Simulation summary

Task: estimate the r²SCAN+rVV10 result for the band of the O-H stretch of weakly hydrogen-bonded OH bonded to Si (one mode per cell) at the reacting site before the step La-O-H* + Hf(NMe2)4 → La-O-Hf(NMe2)3* + HNMe2 (earlier: LaCp3 binds at O-H and loses Cp as CpH, then H2O replaces the grafted group's Cp with OH, releasing CpH (twice)) on hydroxylated α-cristobalite SiO2(101) (single silanols, 4.9 OH/nm²) (1.6 nm² cell) (remark: other bonds also changed, which the equation doesn't show).
Answer: average interatomic distance in the bonds that stretch 0.964 Å, Cartesian interatomic force constant along the bond 48.9 eV/Å² and hydrogen-bonded H···O separation 2.51 Å